First-principles data

formula	space group	method	result
N2 Ta1 Zn1	Pmma	r2SCAN meta-GGA	net magnetic moment 0.0 μB/atom
Li4 Nb2 Ni3 O16 Pd3	P1	r2SCAN+U	density 5.22 g/cm³; energy above competing phases 38 meV/atom
BaTa2Se4	Pmm2	r2SCAN+rVV10	formation energy -1.3 eV/atom
CrSn3P4	P2/c	r2SCAN+rVV10	largest atomic moment 2.60 μB; magnetisation 0.00 T; size of the spin polarisation at Fermi level 0.00 %; lead of parallel spins over the best other order -32 meV per magnetic atom